Calculated properties

Formula; Symmetry; System; Method; Remark; Result
orthorhombic La2Cu2O5; #55; (1 0 0)-oriented surface, d_slab = 10.8 Å; rev-vdW-DF2; doubtful: it includes the strain energy of another functional's geometry; surface energy γ 1.7 J/m^2
orthorhombic CoInAgCu2; #63; -; MACE-MPA-0 (machine-learned potential); -; Γ-point frequency of the computational cell's topmost phonon branch 209.5 cm^-1
AlSiCN; P3m1; (11-20) surface, 6.2 Å film; HSE; -; VBM depth below vacuum 5.7 eV
monoclinic ordered Mg0.375Zn0.625S0.625Se0.375; #6; In_Zn center (site 4 of 5), on 1 of 10 sublattice sites; GGA-PBEsol; -; substitution energy 1.6 eV
UPtAl; P-62m; Cd substituting for Al, 1 in 9; GGA-PBEsol; -; "a-axis lattice constant 6.863 angstrom; c-axis lattice parameter 4.163 angstrom; average distance from the dopant site to its 12 nearest neighbors 3.016 angstrom; change in average atomic volume 0.805 %"
monoclinic Ca5MgS6; #12; -; MACE-MPA-0 (machine-learned potential); -; "Hill shear modulus 38.67 GPa; VRH-averaged elastic modulus E 94.77 GPa; Poisson's ratio νH in the Hill approximation 0.226; speed of sound (longitudinal, polycrystalline) 6.519 km s⁻¹; transverse wave speed cT in a polycrystalline solid 3.881 km s⁻¹; θD from the mean sound velocity 453.2 K"
orthorhombic SrPb2F6; #71; -; r2SCAN+rVV10; -; mean atomic volume 17 Å³/atom
monoclinic ordered Cs0.5Rb0.5KPdTe2; #5; -; GGA-PBEsol; doubtful; conduction-band effective mass 0.44 m_e
monoclinic BiSb3S2Se2Te2; #8; -; r2SCAN+D3(BJ); -; enthalpy of formation -0.3 eV/atom
tetragonal PdNi2Zn3; #123; (1 1 0)-oriented surface, d_slab = 3.9 Å; HSE; doubtful; density of electronic states g(E) within roughly 0.2 eV on either side of the Fermi level 0.263 states/eV per atom
rhombohedral CuRhF6; #148; -; WC; -; largest local magnetic moment (spin contribution) 0.807 μ_B
tetragonal La4Zn2O; #139; (0 0 1)-oriented surface, d_slab = 21.8 Å; HSE; -; work function 2.1 eV
rhombohedral VGaO2; #166; (11-20)-oriented surface, d_slab = 8.3 Å; HSE; -; calculated bandgap energy 0.0 eV
Ti4MnSe8; I-4m2; neutral Se vacancy (4-fold site), 26-atom cell, from the pure elements; PET-OMat-S (machine-learned potential); -; defect formation energy 1.9 eV
orthorhombic Mg3Pd3Ga2; #63; (0 0 1)-oriented surface, d_slab = 6.5 Å; HSE; doubtful: it includes the strain energy of another functional's geometry; surface energy γ 1.0 J/m^2
tetragonal YInV2O8; #119; (1 0 0)-oriented surface, d_slab = 7.0 Å; HSE; -; surface energy γ 0.5 J/m^2